Simulation summary

crystal  symmetry  theory  mean Mg–neighbor distance (5 nearest neighbors) [angstrom]  mean Zn–neighbor distance (5 nearest neighbors) [angstrom]
MgZnGe2Te6  Pm  DFT-PBEsol  2.895  2.775